1. melt-quenched amorphous InGaZnO4 (quench rate 3 K/ps), O atom (bonded to 1 In, 1 Ga and 1 Zn at 1.88 to 2.11 Å), pristine, quenched model 5: HSE06 on r²SCAN geometries (remark: such values missed their lab check; a learned potential made the glass) C_Q (e²qQ/h) of ¹⁷O 3.61 MHz